First-principles data

vdW-DF-cx predicts that monoclinic ZrWS4 [P2/m] has an atomic volume of 19 Å^3/atom.
vdW-DF-C09 gives trigonal CdHfN2 [P3m1] an atomic volume of 14 Å^3/atom.
r²SCAN predicts that tetragonal Nb5Pd2 [I4/mmm] has an atomic volume of 17 Å^3/atom.
GGA-PBEsol gives RhIn3 [P42/mnm] (at 4 GPa) an atomic volume of 21 Å^3/atom.